Calculated properties

Compound, Space group, Case, Theory, "Bond length F-Fe (at the defect, 72-site cell, one k-point) [Å]"
wurtzite GaN, No. 186, "complex formed by a substitutional fluorine impurity at the nitrogen site and a substitutional iron impurity at the gallium site (F_N–Fe_Ga), defect charge +2, Cs point symmetry", PBEsol at r²SCAN's lattice, 2.143